DFT results

Task: estimate the r²SCAN+rVV10 result for RbCrSnSe$_4$ (Pm, no. 6).
Answer: largest spin moment on one atom 3.030 μB

Task: estimate the r²SCAN+rVV10 result for a 2D sheet of MnSn$_2$O$_2$Cl$_2$ (C2/m, no. 12) (1 layer) (remark: not the ground state).
Answer: largest spin moment on one atom 4.297 μB

Q: What does HSE06 give for EuZnSbF (P4/nmm)?
A: The largest spin moment on one atom is 6.862 μB.

Q: What does HISS give for the neutral point defect $\mathrm{V_{Ge}}$ (site 1 of 2) in a sheet of SnGeSe$_2$ (32-atom cell)?
A: The largest spin moment on one atom is 0.355 μB.